Calculated properties

formula & functional & remark & result \\
\hline
the gas-phase reaction cyclo[C(CH(CH3)2)CH2CH2C(CH3)CHCH] → cyclo[C(CH(CH3)2)CHCH2C(CH2)CHCH] + H2 & ωB97M(2)//PBE0-D3(BJ) & not checked against measurements & molar reaction enthalpy at 298 K 123.7 kJ mol⁻¹ \\
gas-phase reaction Si(NMe2)3(StBu) → Si(NMe2)3(SH) + Me2C=CH2 & ωB97M(2)//PBE0-D3(BJ) & not checked against measurements & enthalpy change of the reaction at 298 K 69.4 kJ mol⁻¹ \\
gas-phase reaction InH2(NiPr2) → InH2(NHiPr) + propene & ωB97M(2)//PBE0-D3(BJ) & not checked against measurements & enthalpy change of the reaction at 298 K 67.7 kJ mol⁻¹ \\
gas-phase ligand exchange between Pt(CH3)2(CO)2 and Si2H6 to form PtH(CH3)(CO)2 and CH3SiH2SiH3 & r2SCAN-D4//ωB97X-D3(BJ) & not checked against measurements & ΔH of reaction at 298 K -39.3 kJ mol⁻¹ \\
gas-phase reaction Bi(OMe)3 + NH3 → Bi(NH2)(OMe)2 + MeOH & PBE0-D3(BJ) & not checked against measurements & enthalpy change of the reaction at 298 K 31.1 kJ mol⁻¹; ΔS_rxn at 298 K and 1 bar 32 J/(mol K) \\
the gas-phase reaction Bi(NMe2)3 + HF → BiF(NMe2)2 + HNMe2 & PBE0-D3(BJ) & not checked against measurements & enthalpy change of the reaction at 298 K -65.6 kJ mol⁻¹; ΔS_rxn at 298 K and 1 bar 44 J/(mol K) \\
the gas-phase protolysis MoOF4 + CH3OH → MoO(CH3O)F3 + HF & PBE0-D3(BJ)//ωB97X-D3(BJ) & the same calculation in ωB97M-V missed its lab check on transition metals' reaction enthalpies & ΔH of reaction at 298 K -10.4 kJ mol⁻¹ \\
gas-phase reaction Mo(NMe2)4 + SiH4 → MoH(NMe2)3 + SiH3(NMe2) & ωB97M(2)//PBE0-D3(BJ) & not checked against measurements; a ground state's spin is unsure & enthalpy change of the reaction at 298 K 61.6 kJ mol⁻¹ \\